The reaction AlCl2* + F* + HCl(g) → AlCl3* + HF(g) at the added Al atom (originally bonded to 5 F) on α-AlF3(01-12) with a single AlF3 ad-unit (lateral cell area of 1.92 nm²) was studied in HSE06-D3(BJ)//r2SCAN+rVV10 (remark: not checked against measurements; a state may be metastable), where its ΔE of ligand uptake equals 0.37 eV. Within rev-vdW-DF2//r2SCAN+rVV10, the reaction Al(dmae)* + Hdmae(g) → Al(dmae)2* + H* (on O) (dmae = 2-dimethylaminoethoxide) at a top Al atom (originally bonded to 3 O) on unmodified α-Al2O3(0001) surface (lateral cell area of 1.37 nm²) (remark: not checked against measurements; crowded by its periodic images) is found to have a ΔE of ligand uptake of -3.16 eV. Within r2SCAN+rVV10, the reaction Si* + F* + CH4(g) → Si(CH3)* + HF(g) at a top Si atom (originally bonded to 3 O and 1 F) on low-cristobalite SiO2(101) with 4.9 F per nm² (lateral cell area of 1.63 nm²) (remark: not checked against measurements) is found to have a ΔE of ligand uptake of 1.43 eV. The reaction Hf(HCOO)2* + F* + HCOOH(g) → Hf(HCOO)3* + HF(g) at a top Hf atom (originally bonded to 6 F) on amorphous HfF4 (1.39 nm² cell) was studied in ωB97M-V//r2SCAN+rVV10 (remark: not checked against measurements; one site of one small amorphous model), where its ΔE of ligand uptake equals -0.23 eV. The reaction Zr* + PMe3(g) → Zr(PMe3)* at the added Zr atom (originally bonded to 6 F) on β-ZrF4(100) slab with one ZrF4 unit added (lateral cell area of 1.54 nm²) was studied in ωB97M-V//r2SCAN+rVV10 (remark: not checked against measurements; a state may be metastable), where its ΔE of ligand uptake equals -1.39 eV. The reaction Zn* + F* + Sn(acac)2(g) → Zn(acac)* + SnF(acac)(g) at a top Zn atom (originally bonded to 5 F) on ZnF2 (110) surface (lateral cell area of 1.65 nm²) was studied in RPBE//r2SCAN+rVV10 (remark: not checked against measurements), where its ΔE of ligand uptake equals -0.08 eV. The reaction Sn(CH3)2* + F* + Al(CH3)3(g) → Sn(CH3)3* + AlF(CH3)2(g) at a top Sn atom (originally bonded to 6 F) on SnF4 (001) surface (lateral cell area of 1.65 nm²) was studied in ωB97M-V//r2SCAN+rVV10 (remark: not checked against measurements; a state may be metastable), where its ΔE of ligand uptake equals -0.40 eV. Within rev-vdW-DF2//r2SCAN+rVV10, the reaction Ga(NMe2)* + F* + Ga(NMe2)3(g) → Ga(NMe2)2* + GaF(NMe2)2(g) at a top Ga atom (originally bonded to 5 F) on 5-coordinated surface site of GaF3 (01-12) (lateral cell area of 2.01 nm²) (remark: not checked against measurements; a state may be metastable; a structure isn't fully relaxed; its electronic state is in doubt) is found to have a ΔE of ligand uptake of -1.44 eV. The reaction Hf(CF3COO)* + CF3COOH(g) → Hf(CF3COO)2* + H* (on O) at a top Hf atom (originally bonded to 6 O) on clean m-HfO2(-111) (lateral cell area of 1.31 nm²) was studied in rev-vdW-DF2//r2SCAN+rVV10 (remark: not checked against measurements; a state may be metastable), where its ΔE of ligand uptake equals -1.68 eV. Within rev-vdW-DF2//r2SCAN+rVV10, the reaction CuCl2(PMe3)* + PMe3(g) → CuCl2(PMe3)2* at the added Cu atom (originally bonded to 3 Cu) on Cu(111) with an adatom (1.37 nm² cell) (remark: not checked against measurements; a ligand lies nearer to the terrace than to the adatom; a state may be metastable) is found to have a ΔE of ligand uptake of -0.69 eV. Within r2SCAN+rVV10, the reaction Ni(OCH3)* + Cl* + CH3OH(g) → Ni(OCH3)2* + HCl(g) at a top Ni atom (originally bonded to 5 Cl) on NiCl2 (10-14) surface (lateral cell area of 1.44 nm²) (remark: not checked against measurements) is found to have a ΔE of ligand uptake of 0.47 eV. Within HSE06-D3(BJ)//r2SCAN+rVV10, the reaction La* + NMe3(g) → La(NMe3)* at a top La atom (originally bonded to 9 F) on LaF3 (0001) surface (lateral cell area of 1.33 nm²) (remark: not checked against measurements) is found to have a ΔE of ligand uptake of -1.00 eV. The reaction ScCl2* + F* + SiCl4(g) → ScCl3* + SiFCl3(g) at a top Sc atom (originally bonded to 6 F) on six-coordinated surface site of ScF3(100) (lateral cell area of 1.62 nm²) was studied in HSE06-D3(BJ)//r2SCAN+rVV10 (remark: not checked against measurements; a state may be metastable), where its ΔE of ligand uptake equals 0.08 eV. Within ωB97M-V//r2SCAN+rVV10, the reaction Sr(CH3)* + F* + CH4(g) → Sr(CH3)2* + HF(g) at a top Sr atom (originally bonded to 7 F) on SrF2 (111) surface (lateral cell area of 1.29 nm²) (remark: not checked against measurements) is found to have a ΔE of ligand uptake of 3.14 eV. The reaction Hf* + F* + H(Me2amd)(g) → Hf(Me2amd)* + HF(g) (Me2amd = N,N'-dimethylacetamidinate) at a top Hf atom (originally bonded to already come out onto the surface, 6.3 Å from its site, and has 6 F) on HfO2(-111) (monoclinic, fluorinated surface, 18.3 F/nm²) (after surface restructuring, in a cell of 1.31 nm²) was studied in rev-vdW-DF2//r2SCAN+rVV10 (remark: not checked against measurements; the surface has many rebuilt forms, and lower ones may exist; the surface is metastable, as it has a lower form), where its ΔE of ligand uptake equals 0.18 eV. The reaction Zr(hfac)* + F* + Hhfac(g) → Zr(hfac)2* + HF(g) at the added Zr atom (originally bonded to 6 F) on β-ZrF4(100) slab with one ZrF4 unit added (lateral cell area of 1.54 nm²) was studied in ωB97M-V//r2SCAN+rVV10 (remark: not checked against measurements), where its ΔE of ligand uptake equals -0.48 eV. Within HSE06-D3(BJ)//r2SCAN+rVV10, the reaction Zn* + PEt3(g) → Zn(PEt3)* at a top Zn atom (originally bonded to 4 F and 1 O) on fluorine-passivated wurtzite ZnO(10-10) with 11.9 fluorine atoms per nm² (lateral cell area of 1.34 nm²) (remark: not checked against measurements; a state may be metastable; the surface is metastable, as it has a lower form) is found to have a ΔE of ligand uptake of -1.64 eV. Within RPBE//r2SCAN+rVV10, the reaction Mg(NMe2)* + F* + HNMe2(g) → Mg(NMe2)2* + HF(g) at a top Mg atom (originally bonded to 5 F) on MgF2 (110) surface (lateral cell area of 1.58 nm²) (remark: not checked against measurements; a state may be metastable) is found to have a ΔE of ligand uptake of 2.98 eV. Within HSE06-D3(BJ)//r2SCAN+rVV10, the reaction Mg(hfac)* + Cl* + Hhfac(g) → Mg(hfac)2* + HCl(g) at a top Mg atom (originally bonded to 5 Cl) on MgCl2 (10-14) surface (lateral cell area of 1.56 nm²) (remark: not checked against measurements) is found to have a ΔE of ligand uptake of -0.18 eV. The reaction Y* + F* + H2(g) → YH* + HF(g) at a top Y atom (originally bonded to 8 F) on YF3 (010) surface (lateral cell area of 1.66 nm²) was studied in rev-vdW-DF2//r2SCAN+rVV10 (remark: not checked against measurements), where its ΔE of ligand uptake equals 2.39 eV. Within rev-vdW-DF2//r2SCAN+rVV10, the reaction Al(PMe3)* + PMe3(g) → Al(PMe3)2* at a top Al atom (originally bonded to 4 F and 2 O) on amorphous AlOF (in a rebuilt form of the surface, 1.39 nm² cell) (remark: not checked against measurements; a state may be metastable; one site of one small amorphous model) is found to have a ΔE of ligand uptake of 0.09 eV. Within HSE06-D3(BJ)//r2SCAN+rVV10, the reaction Co(THF)* + THF(g) → Co(THF)2* at a top Co atom (originally bonded to 5 Cl) on CoCl2 (10-14) surface (lateral cell area of 1.49 nm²) (remark: not checked against measurements) is found to have a ΔE of ligand uptake of -0.27 eV. Within RPBE//r2SCAN+rVV10, the reaction Zr* + CF3COOH(g) → Zr(CF3COO)* + H* (on O) at a top Zr atom (originally bonded to 6 O) on clean m-ZrO2(-111) (lateral cell area of 1.33 nm²) (remark: not checked against measurements) is found to have a ΔE of ligand uptake of -1.55 eV. The reaction GaH* + F* + SiH4(g) → GaH2* + SiH3F(g) at a top Ga atom (originally bonded to 3 F and 2 O) on fluorinated β-Ga2O3(010), with 11.6 F per nm² (1.37 nm² cell) was studied in rev-vdW-DF2//r2SCAN+rVV10 (remark: not checked against measurements; a state may be metastable; the surface is metastable, as it has a lower form), where its ΔE of ligand uptake equals 0.27 eV. Within RPBE//r2SCAN+rVV10, the reaction InBr2* + F* + HBr(g) → InBr3* + HF(g) at a top In atom (originally bonded to 6 F) on InF3(01-12) (1.17 nm² cell) (remark: not checked against measurements; a state may be metastable) is found to have a ΔE of ligand uptake of 0.18 eV. Within HSE06-D3(BJ)//r2SCAN+rVV10, the reaction MgCl2(PMe3)* + PMe3(g) → MgCl2(PMe3)2* at a top Mg atom (originally bonded to 5 O) on adsorbate-free MgO(100) (lateral cell area of 1.41 nm²) (remark: not checked against measurements; a state may be metastable) is found to have a ΔE of ligand uptake of -0.67 eV. Within r2SCAN+rVV10, the reaction Co(HCOO)* + HCOOH(g) → Co(HCOO)2* + H* (on O) at a top Co atom (originally bonded to 5 O) on bare CoO(100) (1.42 nm² cell) (remark: not checked against measurements; a structure isn't fully relaxed) is found to have a ΔE of ligand uptake of -1.44 eV. Within r2SCAN+rVV10, the reaction Mn(acac)* + Cl* + Hacac(g) → Mn(acac)2* + HCl(g) at a top Mn atom (originally bonded to 5 Cl) on MnCl2 (10-14) surface (lateral cell area of 1.58 nm²) (remark: not checked against measurements) is found to have a ΔE of ligand uptake of 0.08 eV.